RPBE on r²SCAN+rVV10 geometries run on 1T-HfSe2 monolayer, free-standing, with adjacent upper-face and lower-face Se vacancies at minimum separation and one Pt atom (remark: the same calculation in r2SCAN+rVV10 missed its lab check; the empty opening is metastable) finished: binding energy (at its deepest site, against the free atom, positive if bound) = 6.48 eV, energy relative to an adatom on the pristine sheet (at its deepest site) = -2.79 eV
r²SCAN run on Cu (copper) in Fm-3m, pair of substitutional ruthenium (replacing copper) and interstitial oxygen atoms, 108-site supercell, 4.08 Å apart, sharing 1 host neighbour, O beside 6 Cu (remark: not checked against measurements) finished: binding energy (positive if they attract) = 0.007 eV
rev-vdW-DF2 on r²SCAN+rVV10 geometries run on one Pd atom adsorbed on 4% biaxially tensile-strained free-standing monolayer h-BN with a single B vacancy (remark: the same calculation in r2SCAN+rVV10 missed its lab check) finished: binding energy (at its deepest site, against the free atom, positive if bound) = 6.04 eV, energy relative to the free atom (at the transition state for passing through) = -5.03 eV, energy relative to an adatom on the pristine sheet (at its deepest site) = -4.73 eV, energy relative to an adatom on the pristine sheet (at the transition state for passing through) = -3.73 eV
HSE06+rVV10 on r²SCAN+rVV10 geometries run on one Ni atom on free-standing monolayer 1H-MoS2 with a vacancy of one Mo and all its six S neighbours (remark: the same calculation in r2SCAN+rVV10 missed its lab check; the empty opening is metastable) finished: binding energy (at its deepest site, against the free atom, positive if bound) = 4.86 eV, energy relative to an adatom on the pristine sheet (at its deepest site) = -2.55 eV
r²SCAN+rVV10 run on 1T-HfSe2 monolayer, free-standing, with adjacent upper-face and lower-face Se vacancies at minimum separation and one In atom (remark: this method missed its lab check; the empty opening is metastable) finished: binding energy (at its deepest site, against the free atom, positive if bound) = 2.31 eV, energy relative to bulk In (at its deepest site) = 0.33 eV, energy relative to an adatom on the pristine sheet (at its deepest site) = -0.14 eV
r²SCAN+rVV10 run on isolated Mg atom on a suspended pristine 1H-MoTe2 monolayer (remark: this method missed its lab check) finished: binding energy (at its deepest site, against the free atom, positive if bound) = 0.35 eV, energy relative to the free atom (at the transition state for passing through) = 1.54 eV, energy relative to bulk Mg (at its deepest site) = 1.46 eV, energy relative to bulk Mg (at the transition state for passing through) = 3.35 eV
r²SCAN+rVV10 run on isolated Re atom on a suspended pristine 1H-MoTe2 monolayer (remark: this method missed its lab check; a second code binds it more weakly) finished: binding energy (at its deepest site, against the free atom, positive if bound) = 5.08 eV, energy relative to the free atom (at the transition state for passing through) = -1.47 eV
HSE06+rVV10 on r²SCAN+rVV10 geometries run on one Ir atom on free-standing monolayer h-BN with a single B vacancy (remark: the same calculation in r2SCAN+rVV10 missed its lab check) finished: binding energy (at its deepest site, against the free atom, positive if bound) = 9.48 eV, energy relative to the free atom (at the transition state for passing through) = -7.18 eV, energy relative to an adatom on the pristine sheet (at its deepest site) = -8.58 eV, energy relative to an adatom on the pristine sheet (at the transition state for passing through) = -6.28 eV